Simulation summary

RhSi [P213], unsupported nanowire of diameter 0.84 nm with its axis along [100], made, 20 atoms per repeat, as Rh10Si10 by PBEsol on rescaled r2SCAN geometries (remark: this method missed its lab check on elements' work functions) → work function 4.71 eV